CH₄N₂Se [P4/nmm, no. 129], under 1 GPa
functional: r2SCAN+D3(BJ)
average electron effective mass: 0.76 mₑ